{"compound": "TiW", "space_group": "Cmmm, no. 65", "system": "(100) face, 7.9 Å film", "method": "r²SCAN", "workfunction [eV]": 3.76}
{"compound": "FeSSe", "space_group": "Pmn2_1, no. 31", "system": "(100) face, 6.9 Å film", "method": "PBE", "remark": "doubtful", "workfunction [eV]": 4.93}
{"compound": "Si4TaTi", "space_group": "F222, no. 22", "system": "(110) face, 4.1 Å film", "method": "PBEsol", "workfunction [eV]": 4.18}
{"compound": "CoNbPb", "space_group": "F-43m, no. 216", "system": "(110) face, 8.5 Å film", "method": "PBEsol", "workfunction [eV]": 4.28}